Computed values

Crystal & Symmetry & Method & Shear modulus (Hill average) [GPa] & Young's modulus (Hill average) [GPa] & Elastic constant C11 [GPa] & Elastic constant C12 [GPa] & Elastic constant C13 [GPa] & Elastic constant C33 [GPa] \\
\hline
Ni3PdPt4Bi8 & P-3m1, No. 164 & PET-OMat-S (machine-learned potential) & 27.96 & 76.26 & 123.2 & 77.56 & 72.24 & 151.2 \\